With LDA, we obtain for InGaAsSb (space group P3m1) a density of states within about 0.2 eV of the Fermi level of 0.127 states/eV per atom.

Calculations on rock-salt titanium carbide (space group Fm-3m) (uniaxial strain ∥ [111]: +2%) with WC yield a density of states within about 0.2 eV of the Fermi level of 0.153 states/eV per atom, a mean Fermi velocity of 5.435 10⁵ m/s, an energy relative to the unstrained cell of 4.626 meV/atom and a uniaxial stress, positive in tension of 8.409 GPa.

With r2SCAN, we obtain for MoCu<sub>2</sub>Al (space group P2/m) a density of states within about 0.2 eV of the Fermi level of 0.468 states/eV per atom, a mean Fermi velocity of 3.850 10⁵ m/s, a Drude plasma energy (mean over directions) of 4.697 eV and a resistivity times mean free path, ρλ (mean over directions) of 12.54 10⁻¹⁶ Ω m².

With optB88-vdW, we obtain for KAg2SbSe4 (space group I-42m) (+0.5% biaxial strain in the (100) plane) a density of states within about 0.2 eV of the Fermi level of 0.019 states/eV per atom.

With rev-vdW-DF2, we obtain for Zr<sub>2</sub>N (space group P-31m) a density of states within about 0.2 eV of the Fermi level of 0.896 states/eV per atom.

Calculations on Ag<sub>3</sub>Al (space group Pmm2) with MS-B86bl (remark: doubtful: the k-mesh, or the interpolation on it, may be too coarse) yield a density of states within about 0.2 eV of the Fermi level of 0.313 states/eV per atom.

Calculations on Nb<sub>5</sub>Ga (space group P2/m) (uniaxial strain ∥ [100]: -0.75%) with HSE06 yield a density of states within about 0.2 eV of the Fermi level of 0.730 states/eV per atom.

Calculations on NiSiP (space group F-43m) (on the lattice of NiAlP) with PBEsol yield a density of states within about 0.2 eV of the Fermi level of 0.586 states/eV per atom, a mean Fermi velocity of 5.236 10⁵ m/s, a largest spin moment on one atom of 0.000 μB, a Drude plasma energy (mean over directions) of 6.132 eV and a resistivity times mean free path, ρλ (mean over directions) of 8.038 10⁻¹⁶ Ω m².